Simulation summary

We ran r²SCAN on In2PtY5 [Pbam] and found that its interband contribution to ε2 at 0.5 eV is 60, its interband contribution to ε2 at 0.75 eV is 39, its interband contribution to ε2 at 1 eV is 36, its interband contribution to ε2 at 1.25 eV is 30, its interband contribution to ε2 at 1.5 eV is 20 and its interband contribution to ε2 at 2 eV is 16. When Ir3RhBa2O12 [C2] is calculated with HSE, the max. abs. magnetic moment per Ir atom (within atomic spheres) is 0.72 Bohr magnetons, the max. abs. magnetic moment per Rh atom (within atomic spheres) is 0.54 Bohr magnetons and the max. abs. magnetic moment per O atom (within atomic spheres) is 0.22 Bohr magnetons. We ran r²SCAN+U on TlWP2O8 [P-1] and found that its volume is 14.8 Å3/atom. When GaMgLa3Se7 [P6_3] is calculated with r²SCAN+rVV10, the volume is 25.8 Å3/atom. We ran r²SCAN+rVV10 on MnBa2SbSe5 [Cmc2_1] and found that its shortest Mn–Se bond length is 2.41 Å, its shortest Sb–Se bond length is 2.61 Å and its shortest Ba–Se bond length is 3.24 Å. We ran r²SCAN on IrCoCr2 [I4/mmm] and found that its magnitude of the Co quadrupole coupling constant is 42.8 MHz and its highest Co NQR frequency is 8.80 MHz. We ran r²SCAN on InCo6Y12 [Im-3] and found that its dNN(Co–Co) is 2.17 Å, its shortest Y–Co bond length is 2.73 Å and its shortest Y–In bond length is 3.48 Å. When Al2AuY [Cmcm] is calculated with r²SCAN, the D(EF) is 0.26 per eV per atom.